r2SCANh predicts that Ba8Zn7SnAs8F8 (space group I-4m2) has a mass density of 5.71 g/cm^3 and a formation energy with respect to competing phases of 49 meV/atom.